First-principles data

DFT (r2SCAN) gives C54 TiSi2 in Fddd, No. 70 an average DOS within approximately ±0.4 eV of the Fermi level of 0.330 states/eV per atom.